Relaxed structures from a DFT study of these cases:
- tricarbonyl(2,3-dimethylbutadiene)ruthenium adsorbed on β-Si3N4(0001) with 6.0 Cl and 6.0 NH per nm²
- the reaction Ru(dmbd)(CO)3 → Ru(dmbd)(CO)2* + CO (Ru(dmbd)(CO)3 = tricarbonyl(2,3-dimethylbutadiene)ruthenium) on β-Si3N4(0001) with 6.0 Cl and 6.0 NH per nm²

They can include metastable forms and reference structures, such as a clean host or a free molecule. Learned potentials proposed many of the starting structures, and made any amorphous part.

A slab (C8Cl9H37N60O2RuSi45), relaxed in r2SCAN+rVV10 with the first 60 atoms held:
162
Lattice="13.1581 0 0 -6.5791 11.3953 0 0 0 30" pbc="T T F"
H 10.907 0.976 6
H 6.859 1.361 6
H 1.971 1.461 6
H 4.328 4.775 6
H 0.28 5.159 6
H 8.55 5.26 6
H -2.251 8.573 6
H 6.859 8.958 6
H 1.971 9.058 6
H 4.546 1.866 6.36
H -0.657 2.727 6.36
H 9.268 3.005 6.359
H -2.033 5.664 6.36
H 5.922 6.525 6.36
H 2.69 6.803 6.359
H 4.546 9.463 6.36
H -0.657 10.323 6.36
H -3.89 10.602 6.359
N 8.772 0 7.197
Si 10.487 0.212 7.197
Si 7.731 1.378 7.197
Si 1.52 2.207 7.197
N -0.203 2.392 7.197
N 4.609 2.426 7.197
N 8.752 2.779 7.197
N 2.193 3.798 7.197
Si 3.908 4.011 7.197
Si 1.152 5.177 7.197
Si 8.099 6.006 7.197
N -1.97 6.225 7.197
N 6.376 6.19 7.197
N 2.173 6.577 7.197
N -4.386 7.597 7.197
Si -2.672 7.809 7.197
Si 7.731 8.975 7.197
Si 1.52 9.804 7.197
N -0.203 9.989 7.197
N 4.609 10.023 7.197
N -4.406 10.375 7.197
N 4.386 0 8.649
N 10.985 1.02 8.649
N 1.97 1.372 8.649
N 6.782 1.406 8.649
Si 5.059 1.591 8.649
Si -1.152 2.42 8.649
Si 9.251 3.586 8.649
N -2.193 3.798 8.649
N 4.406 4.818 8.649
N 0.203 5.205 8.649
N 8.549 5.171 8.649
Si -1.52 5.39 8.649
Si 5.427 6.218 8.649
Si 2.672 7.384 8.649
N 4.386 7.597 8.649
N -2.173 8.617 8.649
N 1.97 8.969 8.649
N 6.782 9.003 8.649
Si 5.059 9.188 8.649
Si -1.152 10.017 8.649
Si -3.908 11.183 8.649
N 8.771 0.001 10.109
Si 10.489 0.206 10.1
Si 7.736 1.386 10.099
Si 1.512 2.209 10.098
N -0.215 2.388 10.098
N 4.62 2.418 10.098
N 8.755 2.791 10.101
N 2.193 3.798 10.104
Si 3.909 4.003 10.098
Si 1.156 5.182 10.099
Si 8.092 6.008 10.098
N -1.962 6.218 10.098
N 6.365 6.187 10.097
N 2.174 6.588 10.096
N -4.386 7.598 10.103
Si -2.669 7.803 10.098
Si 7.736 8.981 10.098
Si 1.513 9.806 10.097
N -0.214 9.989 10.098
N 4.615 10.015 10.096
N -4.403 10.387 10.098
N 4.391 4.821 11.549
N 8.562 5.184 11.549
N -2.188 8.624 11.55
N 1.982 8.981 11.55
N 6.783 8.988 11.548
N 4.387 0.002 11.649
N 10.968 1.023 11.553
N 1.982 1.384 11.55
N 6.789 1.394 11.558
Si 5.069 1.589 11.559
Si -1.161 2.412 11.559
Si 9.25 3.601 11.561
N -2.193 3.799 11.648
N 0.206 5.188 11.55
Si -1.51 5.387 11.558
Si 5.419 6.209 11.556
Si 2.668 7.393 11.556
N 4.384 7.593 11.641
Si 5.067 9.179 11.552
Si -1.16 10.012 11.558
Si -3.91 11.195 11.557
N -0.143 2.393 12.924
N 4.575 2.479 12.923
N 8.729 2.731 12.934
N 6.436 6.193 12.92
N -2.001 6.281 12.921
N 2.143 6.519 12.919
N -0.139 9.997 12.924
N 4.568 10.063 12.916
N -4.441 10.326 12.921
Si 10.475 0.214 12.999
Si 7.75 1.362 12.99
Si 1.535 2.223 12.992
Si 3.883 4.021 12.992
Si 1.152 5.153 12.995
Si 8.115 6.027 12.991
N -4.388 7.604 13.048
Si -2.697 7.818 12.989
Si 7.731 8.956 12.991
Si 1.54 9.82 12.991
N 8.775 0.002 13.079
N 2.191 3.797 13.057
H 4.519 1.938 13.776
H -0.598 2.662 13.787
H 9.186 2.994 13.8
H -2.009 5.752 13.785
H 5.979 6.439 13.789
H 2.62 6.765 13.777
H 4.591 9.542 13.783
H -0.604 10.233 13.792
H -3.989 10.592 13.787
Cl 11.005 1.064 14.793
Cl 2.054 1.35 14.797
Cl 6.695 1.376 14.811
Cl 4.382 4.901 14.788
Cl 0.139 5.144 14.794
Cl 8.636 5.168 14.785
Cl -2.199 8.698 14.794
Cl 2.052 8.922 14.783
Cl 6.723 8.95 14.795
H -0.052 10.101 16.411
H 2.116 10.801 16.894
H -1.462 11.043 16.933
C 9.326 2.873 16.996
O 10.38 3.343 17.05
Ru 7.626 2.112 17.237
C 6.712 3.751 17.267
C -0.544 10.557 17.268
O 6.186 4.766 17.416
C 8.373 0.072 17.685
H -0.832 9.747 17.945
C 6.972 0.096 17.976
H 4.364 0.98 18.408
H 9.099 0.206 18.478
C 6.489 1.121 18.829
C 5.046 1.285 19.201
C 7.513 2.024 19.33
H 4.833 2.324 19.453
H 8.423 1.612 19.759
H 7.158 2.901 19.861
H 4.814 0.68 20.084

A slab (C9Cl9H37N60O3RuSi45), relaxed in r2SCAN+rVV10 with the first 60 atoms held:
164
Lattice="13.1581 0 0 -6.5791 11.3953 0 0 0 30" pbc="T T F"
H 10.907 0.976 6
H 6.859 1.361 6
H 1.971 1.461 6
H 4.328 4.775 6
H 0.28 5.159 6
H 8.55 5.26 6
H -2.251 8.573 6
H 6.859 8.958 6
H 1.971 9.058 6
H 4.546 1.866 6.36
H -0.657 2.727 6.36
H 9.268 3.005 6.359
H -2.033 5.664 6.36
H 5.922 6.525 6.36
H 2.69 6.803 6.359
H 4.546 9.463 6.36
H -0.657 10.323 6.36
H -3.89 10.602 6.359
N 8.772 0 7.197
Si 10.487 0.212 7.197
Si 7.731 1.378 7.197
Si 1.52 2.207 7.197
N -0.203 2.392 7.197
N 4.609 2.426 7.197
N 8.752 2.779 7.197
N 2.193 3.798 7.197
Si 3.908 4.011 7.197
Si 1.152 5.177 7.197
Si 8.099 6.006 7.197
N -1.97 6.225 7.197
N 6.376 6.19 7.197
N 2.173 6.577 7.197
N -4.386 7.597 7.197
Si -2.672 7.809 7.197
Si 7.731 8.975 7.197
Si 1.52 9.804 7.197
N -0.203 9.989 7.197
N 4.609 10.023 7.197
N -4.406 10.375 7.197
N 4.386 0 8.649
N 10.985 1.02 8.649
N 1.97 1.372 8.649
N 6.782 1.406 8.649
Si 5.059 1.591 8.649
Si -1.152 2.42 8.649
Si 9.251 3.586 8.649
N -2.193 3.798 8.649
N 4.406 4.818 8.649
N 0.203 5.205 8.649
N 8.549 5.171 8.649
Si -1.52 5.39 8.649
Si 5.427 6.218 8.649
Si 2.672 7.384 8.649
N 4.386 7.597 8.649
N -2.173 8.617 8.649
N 1.97 8.969 8.649
N 6.782 9.003 8.649
Si 5.059 9.188 8.649
Si -1.152 10.017 8.649
Si -3.908 11.183 8.649
N 8.772 0 10.104
Si 10.489 0.205 10.099
Si 7.736 1.384 10.098
Si 1.513 2.209 10.098
N -0.214 2.389 10.098
N 4.617 2.419 10.097
N 8.755 2.79 10.097
N 2.193 3.798 10.105
Si 3.91 4.004 10.098
Si 1.157 5.182 10.097
Si 8.092 6.008 10.098
N -1.961 6.218 10.097
N 6.364 6.187 10.098
N 2.176 6.588 10.098
N -4.387 7.597 10.105
Si -2.67 7.803 10.098
Si 7.735 8.981 10.099
Si 1.512 9.806 10.098
N -0.215 9.985 10.097
N 4.617 10.015 10.099
N -4.404 10.386 10.098
N 6.786 1.39 11.549
N 0.207 5.188 11.548
N 4.386 0 11.645
N 10.967 1.026 11.551
N 1.984 1.383 11.55
Si 5.07 1.587 11.556
Si -1.16 2.412 11.557
Si 9.249 3.596 11.557
N -2.192 3.799 11.647
N 4.39 4.824 11.55
N 8.562 5.182 11.551
Si -1.51 5.386 11.556
Si 5.419 6.212 11.558
Si 2.669 7.395 11.558
N -2.189 8.622 11.551
N 1.98 8.979 11.551
N 6.786 8.986 11.553
Si 5.069 9.185 11.561
Si -1.161 10.01 11.557
Si -3.909 11.193 11.557
N 4.385 7.596 11.651
N -0.14 2.39 12.921
N 4.578 2.478 12.921
N 8.723 2.725 12.92
N 6.438 6.19 12.923
N -2 6.278 12.922
N 2.14 6.522 12.924
N -0.144 9.993 12.922
N 4.576 10.078 12.926
N -4.435 10.321 12.923
Si 10.463 0.222 12.995
Si 7.734 1.358 12.993
Si 1.538 2.22 12.993
Si 3.888 4.016 12.99
Si 1.157 5.15 12.987
Si 8.117 6.021 12.993
Si -2.692 7.817 12.994
Si 7.735 8.953 12.996
Si 1.534 9.821 12.99
N 8.77 0 13.059
N 2.195 3.797 13.059
N -4.385 7.597 13.062
H 4.585 1.952 13.786
H -0.601 2.638 13.787
H 9.182 2.986 13.784
H -2.014 5.745 13.782
H 5.985 6.469 13.783
H 2.613 6.774 13.783
H 4.592 9.56 13.796
H -0.597 10.267 13.785
H -3.979 10.587 13.787
Cl 10.961 1.106 14.795
Cl 2.047 1.35 14.799
Cl 6.725 1.356 14.792
Cl 4.39 4.895 14.794
Cl 0.136 5.13 14.789
Cl 8.629 5.146 14.797
Cl -2.184 8.692 14.799
Cl 2.029 8.944 14.797
Cl 6.723 8.951 14.796
H 2.129 6.577 16.612
H 0.143 7.263 16.786
O 4.396 9.862 17.14
H 3.73 6.585 17.371
C 2.676 6.35 17.526
O -0.069 10.907 17.453
H 2.606 5.269 17.689
C -0.248 7.159 17.797
C 3.485 9.676 17.813
H -0.615 6.133 17.909
H -1.105 7.824 17.903
C 0.756 10.336 18.008
C 2.146 7.079 18.722
C 0.774 7.448 18.855
Ru 2.021 9.274 18.969
H 4.082 7.347 19.618
C 3.021 7.493 19.787
C 0.428 8.185 20.039
H -0.575 8.596 20.073
C 2.446 10.478 20.396
H 2.719 7.366 20.82
H 0.814 7.88 21.003
O 2.688 11.162 21.282
